According to r2SCAN+rVV10, CrCp2 adsorbed on α-cristobalite SiO2(101) with 4.9 single silanols per nm² (undissociated, 0.61 molecules/nm²) (remark: this method missed its lab check) has an energy of adsorption, negative when adsorption is favorable of -0.74 eV.
At the HSE06-D3//r2SCAN+rVV10 level, bare Si(111)-(2×2) with adatoms and rest atoms, with adsorbed HfCl4 (undissociated, 0.65 molecules/nm²) (remark: the same calculation in r2SCAN+rVV10 missed its lab check; partly dissociated, with a bond stretched by over 18%; at best metastable, as a reacted form is lower in r2SCAN+rVV10) shows an energy of adsorption, negative when adsorption is favorable of -1.60 eV.
At the HSE06-D3//r2SCAN+rVV10 level, ScCp3 adsorbed on hydroxylated α-Al2O3(0001), with 15.3 bridging OH per nm² (undissociated, 0.73 molecules/nm²) (remark: not checked against measurements) shows an energy of adsorption, negative when adsorption is favorable of -1.00 eV.
At the rev-vdW-DF2//r2SCAN+rVV10 level, (3-aminopropyl)triethoxysilane adsorbed on hydroxylated monoclinic HfO2(-111), with 2.3 terminal OH and 2.3 bridging OH per nm² (undissociated, 0.76 molecules/nm²) (remark: not checked against measurements; partly dissociated, with a bond stretched by over 18%; a bond of the surface opens) shows an energy of adsorption, negative when adsorption is favorable of -2.34 eV.